DFT results

WReO6 [P21/m], using the WMoO6 cell parameters by rev-vdW-DF2 => mean nearest-neighbour (NN) spacing 1.823 Å, average of the 5 shortest interatomic distances from the Re site 1.893 Å
Zn2P2O7 (dizinc pyrophosphate) [C2/m], using the Zn2As2O7 cell parameters by GGA-PBE => mean nearest-neighbour (NN) spacing 1.663 Å, average of the 4 shortest interatomic distances from the P site 1.571 Å
Sb2Te3 (diantimony tritelluride) [R-3m], (0001) in-plane biaxial strain of +2%, no out-of-plane cell relaxation by PBE+D3(BJ) => mean nearest-neighbour (NN) spacing 3.061 Å, minimum distance from Sb to its nearest neighbors 3.031 Å, distance from antimony to the furthest atom in its first coordination sphere 3.180 Å
hexagonal cupric selenide, (0001) in-plane biaxial strain of +1.6%, no out-of-plane cell relaxation by GGA-PBEsol => mean nearest-neighbour (NN) spacing 2.381 Å, minimum distance from Cu to its nearest neighbors 2.323 Å, distance from copper to the furthest atom in its first coordination sphere 2.447 Å
Mg2Hg2Se3Te [Pm], using the Cd2Hg2Se3Te cell parameters by GGA-PBEsol => mean nearest-neighbour (NN) spacing 2.665 Å, average of the 4 shortest interatomic distances from the Mg site 2.665 Å
Te (tellurium) [Pm-3m], (001) in-plane biaxial strain of +2%, no out-of-plane cell relaxation by DFT-LDA => mean nearest-neighbour (NN) spacing 3.140 Å, minimum distance from Te to its nearest neighbors 3.140 Å, distance from tellurium to the furthest atom in its first coordination sphere 3.203 Å
TiOCl, sheet, on the lattice of VOCl by GGA-PBEsol => mean nearest-neighbour (NN) spacing 2.087 Å, separation of the outermost nuclei along the surface normal 4.933 Å, average of the 4 shortest interatomic distances from the Ti site 2.014 Å
HfSn2SiO8 [Cmmm], (001) in-plane biaxial strain of +3%, no out-of-plane cell relaxation by GGA-PBEsol => mean nearest-neighbour (NN) spacing 1.949 Å, minimum distance from Sn to its nearest neighbors 2.072 Å, distance from tin to the furthest atom in its first coordination sphere 2.154 Å
La3FeAl2O9 [P-3m1], shear strain of +5.4% between the [1-100] and [11-20] directions by GGA-PBE => mean nearest-neighbour (NN) spacing 2.044 Å, minimum distance from Fe to its nearest neighbors 1.973 Å, distance from iron to the furthest atom in its first coordination sphere 2.020 Å
CuBi [P63/mmc], +3.6% uniaxial strain along [1-100], other dimensions held by GGA-PBEsol => mean nearest-neighbour (NN) spacing 2.697 Å, minimum distance from Cu to its nearest neighbors 2.545 Å, distance from copper to the furthest atom in its first coordination sphere 2.863 Å
Sc3Fe2Si3 [Cmcm], shear strain of +2.25% between the [100] and [010] directions by DFT-LDA => mean nearest-neighbour (NN) spacing 2.422 Å, minimum distance from Si to its nearest neighbors 2.214 Å, distance from silicon to the furthest atom in its first coordination sphere 3.020 Å
Mn2FeNi3 [Pmmm], shear strain of +4.5% between the [010] and [100] directions by GGA-PBEsol => mean nearest-neighbour (NN) spacing 2.445 Å, minimum distance from Fe to its nearest neighbors 2.430 Å, distance from iron to the furthest atom in its first coordination sphere 2.628 Å
SnGe4Si [C2], +5.4% shear strain between [100] and [010] by GGA-PBEsol => mean nearest-neighbour (NN) spacing 2.467 Å, minimum distance from Sn to its nearest neighbors 2.607 Å, distance from tin to the furthest atom in its first coordination sphere 2.733 Å
2H-barium manganese trioxide [P63/mmc], (10-10) in-plane biaxial strain of +2%, no out-of-plane cell relaxation by GGA-PBEsol (remark: not the ground state) => mean nearest-neighbour (NN) spacing 2.098 Å, minimum distance from Mn to its nearest neighbors 1.911 Å, distance from manganese to the furthest atom in its first coordination sphere 1.913 Å
Ba2Mn2Sb3Bi [I4mm], (001) in-plane biaxial strain of +3%, no out-of-plane cell relaxation by GGA-PBE => mean nearest-neighbour (NN) spacing 3.126 Å, minimum distance from Sb to its nearest neighbors 2.775 Å, distance from antimony to the furthest atom in its first coordination sphere 3.651 Å
GaSbSTe2, sheet by DFT-LDA => mean nearest-neighbour (NN) spacing 2.716 Å, separation of the outermost nuclei along the surface normal 6.574 Å, lattice parameter along the a axis 3.972 Å, average of the 6 shortest interatomic distances from the Ga site 2.804 Å
ordered InSe0.5S0.5, sheet, strained -1.2% along both in-plane axes by GGA-PBEsol => mean nearest-neighbour (NN) spacing 2.569 Å, separation of the outermost nuclei along the surface normal 5.299 Å, minimum distance from In to its nearest neighbors 2.525 Å, distance from indium to the furthest atom in its first coordination sphere 2.773 Å
VMoO5 (vanadyl molybdate), sheet, +2% in-plane uniaxial strain perpendicular to the shortest lattice vector by GGA-PBEsol => mean nearest-neighbour (NN) spacing 1.714 Å, separation of the outermost nuclei along the surface normal 6.227 Å, minimum distance from Mo to its nearest neighbors 1.774 Å, distance from molybdenum to the furthest atom in its first coordination sphere 1.776 Å, in-plane transverse strain -0.722 %
CoRh [P3m1], using the CoFe cell parameters by GGA-PBEsol => mean nearest-neighbour (NN) spacing 2.423 Å, average of the 12 shortest interatomic distances from the Rh site 2.501 Å
Y3ScO6 [Cm], using the Y3LuO6 cell parameters by GGA-PBE => mean nearest-neighbour (NN) spacing 2.201 Å, average of the 7 shortest interatomic distances from the Sc site 2.365 Å
MoB (molybdenum monoboride) [Cmcm], using the NiB cell parameters by GGA-PBE => mean nearest-neighbour (NN) spacing 1.934 Å, average of the 7 shortest interatomic distances from the Mo site 2.163 Å
Ag3CuIn8 [C222], uniaxial strain ∥ [100]: -2.4%, transverse dimensions constant by r²SCAN => mean nearest-neighbour (NN) spacing 2.831 Å, minimum distance from Cu to its nearest neighbors 2.725 Å, distance from copper to the furthest atom in its first coordination sphere 2.885 Å
VRu2TaO8 [Cmm2], using the VNb2TaO8 cell parameters by r²SCAN => mean nearest-neighbour (NN) spacing 1.975 Å, average of the 6 shortest interatomic distances from the Ru site 2.067 Å
GdB12 (gadolinium dodecaboride) [Fm-3m], uniaxial strain ∥ [110]: +2%, transverse dimensions constant by GGA-PBEsol => mean nearest-neighbour (NN) spacing 1.812 Å, minimum distance from B to its nearest neighbors 1.711 Å, distance from boron to the furthest atom in its first coordination sphere 1.810 Å